According to rigid-ion Morse (force field), the (001) surface of α-PbO2-type SnO2 (space group Pbcn) (10.5 Å film) has a surface energy of 2.0 J/m². At the r2SCAN level, the (100) surface of Cr3B4 (space group Immm) (4.3 Å film) (remark: doubtful: it includes the strain energy of another functional's geometry) shows a surface energy of 3.9 J/m². At the PBEsol level, the (010) YSc₂N₃ surface (space group No. 71) (9.3 Å film) shows a surface energy of 1.2 J/m². At the PBE level, the (010) surface of Ba2Bi2O2Se3 (space group C2/m) (8.3 Å film) (remark: doubtful: it includes the strain energy of another functional's geometry) shows a surface energy of 0.5 J/m². At the PET-MAD-S 1.6 (machine-learned potential) level, the (11-20) InScZnO₄ surface (space group No. 160) (5.1 Å film) shows a surface energy of 1.3 J/m². At the PET-OMat-S (machine-learned potential) level, the (010) ordered W₀.₅Mo₀.₅ surface (space group No. 65) (9.0 Å film) shows a surface energy of 3.0 J/m². According to SevenNet-0 (machine-learned potential), the (110) CoRhAl₂ surface (space group No. 123) (8.3 Å film) has a surface energy of 2.0 J/m². According to LDA, the (100) LaCoSi surface (space group No. 129) (8.0 Å film) (remark: doubtful: it includes the strain energy of another functional's geometry) has a surface energy of 1.4 J/m². At the PBEsol level, the (100) ScAuGe surface (space group No. 129) (4.8 Å film) (remark: doubtful: it includes the strain energy of another functional's geometry) shows a surface energy of 0.9 J/m². At the r2SCAN level, the (010) ordered Zr₀.₅Ti₀.₅Si surface (space group No. 26) (5.1 Å film) shows a surface energy of 2.4 J/m². According to PET-OMAD-S (machine-learned potential), the (100) RhCuAl₄ surface (space group No. 97) (9.1 Å film) has a surface energy of 1.7 J/m². Measurements on Mo (bcc, Im-3m) find a mean surface energy of 2.2 J/m². At the LDA level, a (111) slab of Mo (molybdenum) (5.4 Å film) (remark: doubtful: it includes the strain energy of another functional's geometry) shows a surface energy of 3.5 J/m². At the PBEsol level, the (100) In₃As₂Sb surface (space group No. 119) (4.4 Å film) shows a surface energy of 0.4 J/m². According to PET-MAD-S 1.6 (machine-learned potential), the (110) PbSnO₂ surface (space group No. 74) (5.9 Å film) has a surface energy of 0.5 J/m². According to PBEsol, the (110) CsCl-type BeCo surface (11.0 Å film) (remark: doubtful: it includes the strain energy of another functional's geometry) has a surface energy of 3.0 J/m². According to PBEsol, the (11-20) CdNiSe₂ surface (space group No. 160) (8.2 Å film) (remark: doubtful: it includes the strain energy of another functional's geometry) has a surface energy of 0.3 J/m².